crystal & space group & system & functional & result \\
\hline
orthorhombic BiVO$_{4}$ & - & $\mathrm{Vac_{V}}$ defect & hybrid DFT (HSE06) & transition level ε(2+/3+) measured from the VBM 0.42 eV; transition level ε(2+/3+) measured down from the CBM 3.31 eV; transition level ε(+/2+) measured from the VBM 1.64 eV; transition level ε(+/2+) measured down from the CBM 2.10 eV; transition level ε(-/+) measured from the VBM 1.80 eV; transition level ε(-/+) measured down from the CBM 1.94 eV \\
Sr$_{13}$Si$_{14}$O & C2/m & (100) surface, outermost layer 2 Sr, subsurface Sr & DFT (r2SCAN) & surface energy σ 0.5 J/m2 \\
La3CrWO6S3 & P63/m & (11-20) surface, ending in half a plane of La over S, from the bulk band edges & hybrid DFT (HSE06) & IP 4.3 eV \\
Ca$_{2}$CuZn$_{2}$P$_{3}$ & P6$_{3}$/mmc & $\mathrm{Eu_{Ca}}$ defect & r2SCAN with HSE06 band edges & number of unpaired electrons (q = 0) 7 \\